First-principles data

Task: estimate the PBE result for rhombohedral LaGa3B4O12 (space group R32, rhombohedral) (cell parameters taken from LaSc3B4O12).
Answer: average nearest-neighbor distance 1.552 Å and average distance from the Ga site to its 6 nearest neighbors 2.099 Å

Q: What does PBE+D3(BJ) give for ZnPb3O4 (space group P4mm) (on the lattice of ZnSn3O4)?
A: The average nearest-neighbor distance is 2.184 Å and the average distance from the Pb site to its 4 nearest neighbors is 2.307 Å.

Task: estimate the PBEsol result for tetragonal Cu2CdSnS4 (space group I-42m, tetragonal) (cell parameters taken from Cu2CdSnSe4).
Answer: average nearest-neighbor distance 2.460 Å and average distance from the S site to its 4 nearest neighbors 2.505 Å

Task: estimate the LDA result for orthorhombic MgSiN2 (space group Pna21, orthorhombic) (shear strain of +2.25% between the [010] and [001] directions).
Answer: average nearest-neighbor distance 1.816 Å, shortest N nearest-neighbour distance 1.724 Å and distance from N to its farthest first-shell neighbor 1.756 Å

Q: What does PBEsol give for a two-dimensional structure of TiPS4?
A: The average nearest-neighbor distance is 2.124 Å, the height difference Δz between the highest and lowest atoms is 3.870 Å, the length of lattice vector a is 6.966 Å, the unit-cell parameter b is 11.11 Å and the average distance from the Ti site to its 6 nearest neighbors is 2.454 Å.

Q: What does PBE+D3(BJ) give for monoclinic Ta2PdS6 (space group C2/m, monoclinic) (shear strain of +3.38% between the [010] and [001] directions)?
A: The average nearest-neighbor distance is 2.395 Å, the shortest Ta nearest-neighbour distance is 2.458 Å and the distance from Ta to its farthest first-shell neighbor is 2.594 Å.

Q: What does LDA give for tetragonal KHF2 (space group I4/mcm, tetragonal) ((110) biaxial strain, ε∥ = +2.4%, ε⊥ = 0)?
A: The average nearest-neighbor distance is 1.530 Å, the shortest K nearest-neighbour distance is 2.682 Å and the distance from K to its farthest first-shell neighbor is 2.702 Å.

Task: estimate the PBEsol result for B1 PbS (uniaxially strained by +3% along [110], zero transverse strain).
Answer: average nearest-neighbor distance 2.950 Å, shortest Pb nearest-neighbour distance 2.950 Å and distance from Pb to its farthest first-shell neighbor 2.995 Å

Task: estimate the PBE result for antiperovskite Fe2Ni2N (space group P4/mmm, tetragonal) ((001) biaxial strain, ε∥ = +2.4%, ε⊥ = 0).
Answer: average nearest-neighbor distance 2.069 Å, shortest Fe nearest-neighbour distance 1.900 Å and distance from Fe to its farthest first-shell neighbor 2.718 Å

Q: What does r2SCAN give for TiO2 (space group C2/m) (on the lattice of ZrO2)?
A: The average nearest-neighbor distance is 1.835 Å and the average distance from the Ti site to its 6 nearest neighbors is 2.142 Å.

Task: estimate the PBEsol result for monoclinic InAlB2Sb4 (space group Cm, monoclinic) ((001) biaxial strain, ε∥ = -3%, ε⊥ = 0).
Answer: average nearest-neighbor distance 2.358 Å, shortest Sb nearest-neighbour distance 2.229 Å and distance from Sb to its farthest first-shell neighbor 2.657 Å

Q: What does LDA give for orthorhombic OsFe3B8 (space group Amm2, orthorhombic) (cell parameters taken from OsRu3B8)?
A: The average nearest-neighbor distance is 1.919 Å and the average distance from the Fe site to its 8 nearest neighbors is 2.156 Å.

Q: What does PBEsol give for 2H-SiC (space group P63mc) (+1.5% biaxial strain in the (10-10) plane, other dimensions held)?
A: The average nearest-neighbor distance is 1.895 Å, the shortest Si nearest-neighbour distance is 1.895 Å and the distance from Si to its farthest first-shell neighbor is 1.923 Å.

Task: estimate the PBE result for cubic Os3Si (space group Fm-3m, cubic) (cell parameters taken from Mo3Si).
Answer: average nearest-neighbor distance 2.685 Å and average distance from the Os site to its 8 nearest neighbors 2.685 Å

Task: estimate the PBEsol result for a two-dimensional structure of NiO.
Answer: average nearest-neighbor distance 1.885 Å, height difference Δz between the highest and lowest atoms 0.000 Å, length of lattice vector a 2.666 Å and average distance from the Ni site to its 4 nearest neighbors 1.885 Å

Task: estimate the PBE result for a two-dimensional structure of MoTe2 (isotropic in-plane strain of +1.5%).
Answer: average nearest-neighbor distance 2.755 Å, height difference Δz between the highest and lowest atoms 4.102 Å, shortest Mo nearest-neighbour distance 2.710 Å and distance from Mo to its farthest first-shell neighbor 2.928 Å